First-principles data

DFT-PBEsol predicts that Hg6Se3TeS2 (P2) has an E_f of -0.1 eV per atom.